Calculated properties

[PBEsol on r²SCAN geometries] intermetallic RuTi (space group No. 221), yttrium impurity atoms dissolved, Δμi ≤ 0 and vacancy E_f ≥ 0 as the only bounds on the rich limits, no limits from other compounds (remark: the same calculation in r2SCAN missed its lab check; this route is in doubt): Ru-rich equilibrium activation enthalpy of diffusion via V_Ti, with its most stable site as the zero of energy = 4.62 eV, Q (V_Ti mechanism, equilibrium, Ti-rich, from the most stable site) = 6.13 eV